Q: What does HSE06 on r2SCAN geometries give for a Ga atom (bonded to 4 O; 3.33 Å from the defect) at interstitial H (charge +1; as a hydroxyl; nearest metals Ga at 2.3 Å, Ga at 2.4 Å, Ga at 2.6 Å, Ga at 3.3 Å and Ga at 3.3 Å) in amorphous Ga-Zn oxide (Ga:Zn = 2:1) (remark: such values missed their lab check; a learned potential made the glass)?
A: The quadrupole coupling C_Q of ⁷¹Ga is -7.0 MHz.

Q: What does HSE06 on r2SCAN geometries give for a Ga atom (neighbours O at 1.82, 1.83, 1.87 and 1.92 Å; nearest metal Ga at 2.98 Å; 2.06 Å from the defect) at an O vacancy (charge +2; the missing O was bonded to 3 Ga; nearest metals Ga at 2.0 Å, Ga at 2.1 Å, Ga at 2.7 Å, Ga at 2.9 Å and Ga at 3.3 Å) in amorphous Ga-Zn mixed oxide with a molar Ga-to-Zn ratio of 5:1 (remark: such values missed their lab check; a learned potential made the glass; includes a lasting rearrangement of the glass)?
A: The quadrupole coupling C_Q of ⁷¹Ga is 36.4 MHz and the field-gradient asymmetry η is 0.25.

Q: What does LAK on r2SCAN geometries give for a Ga atom (bonded to 4 O at 1.83 to 1.95 Å) in amorphous In-Ga mixed oxide with a molar In-to-Ga ratio of 1:5 (melt-quench model no. 3, without defects) (remark: such values missed their lab check; a learned potential made the glass; the sign means little, as η is near 1)?
A: The quadrupole coupling C_Q of ⁷¹Ga is 25.9 MHz.

Task: estimate the LAK on r2SCAN geometries result for a Ga atom (bonded to 4 O at 1.83 to 1.87 Å) (the higher in coupling of 2 such) in amorphous In-Ga mixed oxide with a molar In-to-Ga ratio of 1:2 (melt-quench model no. 7, without defects) (remark: such values missed their lab check; a learned potential made the glass).
Answer: quadrupole coupling C_Q of ⁷¹Ga 11.8 MHz

Q: What does r2SCAN give for a Ga atom (bonded to 4 O; 2.69 Å from the defect) at an O vacancy (charge +2; the missing O was bonded to 2 Ga and 1 Zn; nearest metals Ga at 1.8 Å, Zn at 1.9 Å, Ga at 2.7 Å, In at 3.1 Å and Zn at 3.1 Å) in amorphous In-Ga-Zn-O (In:Ga:Zn = 1:3:6) (remark: such values missed their lab check; a learned potential made the glass)?
A: The quadrupole coupling C_Q of ⁷¹Ga is -10.7 MHz and the field-gradient asymmetry η is 0.87.

Q: What does LAK on r2SCAN geometries give for a Ga atom (bonded to 4 O; 3.68 Å from the defect) at an O vacancy holding one H (charge -1; as H on metal; the missing O was bonded to 2 Ga and 1 Zn; nearest metals Ga at 1.2 Å, Ga at 1.7 Å, Zn at 2.7 Å, Ga at 3.5 Å and Zn at 3.6 Å) in amorphous Ga-Zn mixed oxide with a molar Ga-to-Zn ratio of 1:1 (remark: such values missed their lab check; a learned potential made the glass; metals trap two of the electrons)?
A: The quadrupole coupling C_Q of ⁷¹Ga is 10.9 MHz.

Q: What does LAK on r2SCAN geometries give for a Ga atom (bonded to 5 O; 3.90 Å from the defect) at an O vacancy with one H 2.1 Å away (charge -1; as H on metal; the missing O was bonded to 1 In and 2 Ga; the metals nearest to the vacant site are Ga at 1.6 Å, Ga at 1.6 Å, In at 2.3 Å, Ga at 3.5 Å and Ga at 3.8 Å) in amorphous In-Ga-Zn-O (In:Ga:Zn = 2:3:1) (remark: such values missed their lab check; a learned potential made the glass; metals trap two of the electrons, and in HSE06 such forms are almost never as stable as charge +1)?
A: The quadrupole coupling C_Q of ⁷¹Ga is -36.0 MHz.

Task: estimate the r2SCAN result for a Ga atom (bonded to 6 O; 3.65 Å from the defect) at interstitial H (charge +1; as a hydroxyl; nearest metals Ga at 2.5 Å, Ga at 2.6 Å, Ga at 2.6 Å, Ga at 3.1 Å and Ga at 3.2 Å) in amorphous In-Ga-Zn-O (In:Ga:Zn = 1:4:1) (remark: such values missed their lab check; a learned potential made the glass).
Answer: quadrupole coupling C_Q of ⁷¹Ga 13.3 MHz and field-gradient asymmetry η 0.72

Q: What does r2SCAN with semicore states give for a Ga atom (bonded to 5 O at 1.87 to 2.15 Å) in amorphous In-Ga-Zn-O (In:Ga:Zn = 3:2:1) (melt-quench model no. 6, without defects) (remark: such values missed their lab check; a learned potential made the glass)?
A: The quadrupole coupling C_Q of ⁷¹Ga is -12.8 MHz.

Task: estimate the r2SCAN result for a Ga atom (bonded to 4 O; 3.64 Å from the defect) at interstitial H (charge -1; as H on metal; nearest metals In at 1.7 Å, Ga at 2.4 Å, Ga at 2.9 Å, In at 2.9 Å and In at 3.2 Å) in amorphous In-Ga-Zn-O (In:Ga:Zn = 3:1:1) (remark: such values missed their lab check; a learned potential made the glass; usually not the lowest form at this charge).
Answer: quadrupole coupling C_Q of ⁷¹Ga -23.5 MHz and field-gradient asymmetry η 0.43

Q: What does LAK on r2SCAN geometries give for a Ga atom (bonded to 4 O; 3.75 Å from the defect) at an O vacancy holding one H (charge +1; as H on metal; the missing O was bonded to 4 Zn; nearest metals Zn at 1.7 Å, Zn at 1.9 Å, Zn at 2.1 Å, Zn at 2.4 Å and Zn at 3.4 Å) in amorphous Ga-Zn mixed oxide with a molar Ga-to-Zn ratio of 1:2 (remark: such values missed their lab check; a learned potential made the glass)?
A: The quadrupole coupling C_Q of ⁷¹Ga is 21.6 MHz.

Q: What does r2SCAN give for a Ga atom (bonded to 5 O; to 6 O without the defect; 2.77 Å from the defect) at interstitial H (charge +1; as a hydroxyl; nearest metals Ga at 2.4 Å, Ga at 2.8 Å, Ga at 2.8 Å, Zn at 2.8 Å and Ga at 2.9 Å) in amorphous In-Ga-Zn-O (In:Ga:Zn = 1:2:1) (remark: such values missed their lab check; a learned potential made the glass; includes a lasting rearrangement of the glass)?
A: The quadrupole coupling C_Q of ⁷¹Ga is 15.4 MHz and the field-gradient asymmetry η is 0.57.